DFT results

formula; space group; case; functional; remark; result
PdCoTi4; P4/mmm, #123; (110) face, thickness t = 8.5 Å; r2SCAN meta-GGA; -; "mean distance to the nearest neighbour 2.581 Å; distance between the film's outermost nuclei 6.462 Å; shortest distance between two atoms 2.468 Å"
BiIrO4; -; (001)-oriented film, about 7 Å thick, orientation given in the ordered crystal's axes, with phosphorus in place of the outermost bismuth; DFT (PBEsol); -; "mean distance to the nearest neighbour 1.778 Å; height between the outermost atoms 7.138 Å; distance from a replaced site to the nearest atom of the rest of the film 1.467 Å"
NaCl-type NpSb; -; (001) face, thickness t = 18.4 Å; DFT (PBEsol); -; "mean distance to the nearest neighbour 3.037 Å; distance between the film's outermost nuclei 15.71 Å; shortest distance between two atoms 2.986 Å"
Rh3Ni4; -; (001) film, about 12 Å thick ({100} on the underlying cubic axes), with Co for the outermost Rh; DFT (PBEsol); -; "mean distance to the nearest neighbour 2.432 Å; height between the outermost atoms 9.870 Å; distance from a replaced site to the nearest atom of the rest of the film 2.372 Å"
TaB; Cmcm, #63; (100) face, thickness t = 6.5 Å; r2SCAN meta-GGA; -; "mean distance to the nearest neighbour 2.072 Å; distance between the film's outermost nuclei 4.822 Å; shortest distance between two atoms 1.786 Å"
Hf3C2N; P-3m1, #164; (10-10) face, thickness t = 8.4 Å; r2SCAN meta-GGA; -; "mean distance to the nearest neighbour 2.149 Å; distance between the film's outermost nuclei 7.147 Å; shortest distance between two atoms 2.054 Å"
Zn3Rh4Mg; R-3m, #166; (11-20) face, thickness t = 10.6 Å; r2SCAN meta-GGA; -; "mean distance to the nearest neighbour 2.563 Å; distance between the film's outermost nuclei 8.863 Å; shortest distance between two atoms 2.529 Å"
Cr3B2; P4/mbm; (101) surface, 5.1 Å film; DFT (PBEsol); doubtful; "mean distance to the nearest neighbour 1.975 Å; distance between the film's outermost nuclei 4.385 Å; shortest distance between two atoms 1.731 Å"
Pb2MgSe3; P-3m1, #164; (10-10) face, thickness t = 3.6 Å; HSE06 hybrid DFT; -; "mean distance to the nearest neighbour 2.642 Å; distance between the film's outermost nuclei 3.704 Å; shortest distance between two atoms 2.400 Å"
ZnLaPO; P4/nmm, #129; (101) face, thickness t = 7.3 Å; HSE06 hybrid DFT; -; "mean distance to the nearest neighbour 2.332 Å; distance between the film's outermost nuclei 6.192 Å; shortest distance between two atoms 2.221 Å"
HfPtZn; Cmcm; (100) surface, 8.6 Å film; r2SCAN meta-GGA; -; "mean distance to the nearest neighbour 2.644 Å; distance between the film's outermost nuclei 6.600 Å; shortest distance between two atoms 2.618 Å"
Tl2O; R-3m, #166; atomically thin sheet, 2 monolayers; rev-vdW-DF2; -; "mean distance to the nearest neighbour 2.551 Å; height between the outermost atoms 9.473 Å; mean spacing of the layers 6.430 Å"